DFT results

We ran r²SCAN on the (110) surface of HfFeAl (Cmcm) and found that its surface energy is 2.26 J/m². We ran r2SCAN+U on Fe15O16 (P-1) and found that its volume is 10.5 Å³ per atom.